crystal; symmetry; theory; result
Sr3NiPtO6; R-3c, #167; HSE06; "electronic part of the relative permittivity (εel) 4.18; optical refractive index 2.04; birefringence δ 0.160; optical reflectivity at photon energies below Eg 0.118; optical polarizability 18.3 Å³ per formula unit"
MgSiAsP; I212121; r2SCAN; "electronic part of the relative permittivity (εel) 8.19; vibrational part of the static dielectric constant 2.28; optical refractive index 2.86; birefringence δ 0.069; optical reflectivity at photon energies below Eg 0.233; optical polarizability 14.9 Å³ per formula unit"
CaLaON; P4/mmm; r2SCAN; "electronic part of the relative permittivity (εel) 6.19; vibrational part of the static dielectric constant 185; optical refractive index 2.49; birefringence δ 0.199; optical reflectivity at photon energies below Eg 0.182; optical polarizability 10.1 Å³ per formula unit"
YSbSe3; P2_1/m, #11; HSE06; "electronic part of the relative permittivity (εel) 8.23; optical refractive index 2.87; birefringence δ 0.586; optical reflectivity at photon energies below Eg 0.233; optical polarizability 23.9 Å³ per formula unit"
BaAg2TiSe3S; P1, #1; HSE06; "electronic part of the relative permittivity (εel) 6.89; optical refractive index 2.63; birefringence δ 0.141; optical reflectivity at photon energies below Eg 0.201; optical polarizability 32.9 Å³ per formula unit"
barium hexafluoropalladate; R-3, #148; HSE06; "electronic part of the relative permittivity (εel) 2.53; optical refractive index 1.59; birefringence δ 0.018; optical reflectivity at photon energies below Eg 0.052; optical polarizability 10.1 Å³ per formula unit"
P2SeO7; Pa-3, #205; HSE06; "electronic part of the relative permittivity (εel) 3.46; optical refractive index 1.86; birefringence δ 0.000; optical reflectivity at photon energies below Eg 0.090; optical polarizability 14.6 Å³ per formula unit"
CaAgVO4; Pnma, #62; r2SCAN; "electronic part of the relative permittivity (εel) 4.09; vibrational part of the static dielectric constant 7.48; optical refractive index 2.02; birefringence δ 0.175; optical reflectivity at photon energies below Eg 0.114; optical polarizability 11.7 Å³ per formula unit"